crystal, symmetry, functional, remark, energy relative to the composition-weighted average of As2SSe2 and As2OSe2 in their C2/m forms [meV per atom]
As4 O1 S1 Se4, "Cm, monoclinic", rSCAN, doubtful: it includes the strain energy of another functional's geometry, 21.82